{"compound": "orthorhombic Hg1 Te3 Zn2", "space_group": "Imm2, #44", "method": "PBEsol", "wavenumber of the lowest-lying optical phonon at the Brillouin zone centre (negative if imaginary) [cm-1]": 30.91}